- triclinic Sr3NiO5 (P-1): r2SCAN+U ρ 5.36 g/cc, decomposition energy (negative if stable) 21 meV atom⁻¹